BEEF-vdW on rescaled rev-vdW-DF2 geometries run on Ir in place of one Ru atom 4.6 Å below the Ru(10-10) surface (remark: the same calculation in rev-vdW-DF2 missed its lab check on pure metals) finished: substitution energy of Ir for Ru relative to bulk Ir and bulk Ru = -0.22 eV
r2SCAN+rVV10 on rescaled rev-vdW-DF2 geometries run on Al(111) with one Al atom 2.4 Å below the surface replaced by H, H against the vacancy wall, formation of the vacancy counted (remark: the same calculation in rev-vdW-DF2 missed its lab check on pure metals) finished: replacement energy of Al by H, with ½ H₂(g) as the H source and solid Al as the Al reservoir = 1.18 eV, energy change on moving the impurity to this site from an equivalent site 4.7 Å below the surface = 0.07 eV